{"formula": "initially bare amorphous InGaZnO4, then modified (added HCl: 7.7 per nm²)", "case": "recoil ejection of ZnCl from the surface, kick along the outward normal to the group ZnCl as a whole with ligands that it shared with its neighbours, which has 1 Zn-O, 2 Zn-Cl and 1 Cl-Zn bonds to the surface and whose Zn lies 0.91 Å below the highest atom, 1.16 nm² cell at 0 K, one trajectory after a recoil of 5.208 eV, the departing fragment being the kicked atoms with any ligands that hung on them, less any that have broken away", "xc": "r2SCAN molecular dynamics", "remark": "may be off, as the trajectory didn't conserve energy well; a learned potential made the glass", "force pulling the departing fragment back (at 227.8 fs) [eV/Å]": -0.45, "force pulling the departing fragment back (at 284.8 fs) [eV/Å]": 1.82}
{"formula": "monoclinic Bi1 Sb1 Te3", "sg": "P2/m", "case": "Ni_Bi defect, ordered alloy, chemical potentials referenced to the elemental phases", "xc": "rev-vdW-DF2 with HSE06 band edges", "remark": "an unsure finite-size correction; not checked against measurements", "formation energy with Fermi level in mid gap [eV]": 1.10, "most stable charge with Fermi level in mid gap [e]": -1}
{"formula": "the reaction Ru(cyclo[C(CHCH3)CHCHCHCH])(dmpd)* → Ru(dmpd)* + cyclo[C(CHCH3)CHCHCHCH]* on Ru(0001)", "case": "dmpd: 2,4-dimethylpentadienyl", "xc": "rev-vdW-DF2", "magnitude of the transition state's imaginary frequency (rigid slab) [cm-1]": 50, "net Bader charge on the adsorbate in the transition state [e]": -0.76, "zero-point correction to the forward barrier [eV]": 0.03}
{"formula": "hydroxylated anatase TiO₂(001) at a terminal OH coverage of 4.7 nm⁻²", "case": "O atom (in C3H9O3Ti; bonded to C and Ti, and to Ti of the surface) of the adsorbed product of the step O-H* + Ti(OMe)4 → O-Ti(OMe)3* + MeOH, adsorbed at an areal density of 0.78/nm²", "xc": "r2SCAN+rVV10", "remark": "the real surface's full reconstruction is left out; the product may have lower forms", "bond length O-C [Å]": 1.42, "bond length O-Ti [Å]": 1.95, "bond length O-Ti (to the surface) [Å]": 2.01, "height above the adsorbate-free surface's top heavy atom [Å]": 0.5}
{"formula": "F at the coincidence interface of Ru(0001) with N-terminated TiN(111)", "case": "one solute atom per 1.01 nm², matched at 16:13 surface cells, rotated by 13.9°, TiN strained by 0.3% and 0.3%", "xc": "DFT (r2SCAN)", "remark": "not checked against measurements; an idealized interface, with no sites tried inside the TiN", "segregation energy from a substitutional site in bulk Ru (negative if bound) (most stable site) [eV]": -2.37}
{"formula": "inward N transport at the C54-TiSi₂(131) surface terminated by both Si and Ti", "case": "axes a < b < c, 1.4 N atoms/nm², from the most stable surface site to the most stable site at most 2.15 Å below the surface", "xc": "r2SCAN+rVV10 on rescaled rev-vdW-DF2 geometries", "remark": "not checked against measurements", "overall barrier (without zero-point energy) [eV]": 1.50}
{"formula": "amorphous In-Ga-Zn-O (In:Ga:Zn = 2:1:1)", "case": "O atom (of a hydroxyl; neighbours Zn at 2.00 Å (which has 5 O), In at 2.18 Å (6 O), In at 2.25 Å (6 O); H at 1.007 Å; 1.01 Å from the defect) at interstitial H (charge +1; as a hydroxyl; nearest metals Ga at 2.4 Å, In at 2.5 Å, Zn at 2.6 Å, In at 2.6 Å and Zn at 3.0 Å)", "xc": "r2SCAN with a full core hole", "remark": "such values missed their lab check; a learned potential made the glass", "shift of the onset of the O K-edge absorption (relative to the same atom without the defect) [eV]": 1.67, "shift of the centroid of the O K-edge absorption (relative to the same atom without the defect) [eV]": 1.18}
{"formula": "Si–N bond cleavage by aqueous HF₂⁻ in the silicon nitride cluster model Si(OH)₃-NHSiH₃", "case": "associative path, 1 extra explicit water, 1 M etchant", "xc": "LC-ωPBE-D3(BJ)/SMD//B3LYP-D4", "remark": "this method missed its lab check; with so few waters the separated reactants lie too high, so the etchant seems too reactive", "Gibbs energy of the reactant complex relative to the separated reactants (25 °C) [kJ/mol]": 13.0, "Gibbs energy of the first transition state relative to the separated reactants (Si-F forms, 25 °C) [kJ/mol]": 44.2, "Gibbs energy of the first intermediate relative to the separated reactants (adduct, 25 °C) [kJ/mol]": 28.0, "Gibbs energy of the second transition state relative to the separated reactants (2 H transfers, 25 °C) [kJ/mol]": 64.8, "Gibbs energy of the second intermediate relative to the separated reactants (adduct, 25 °C) [kJ/mol]": 14.0, "Gibbs energy of the third transition state relative to the separated reactants (Si-N breaks, 25 °C) [kJ/mol]": 22.7}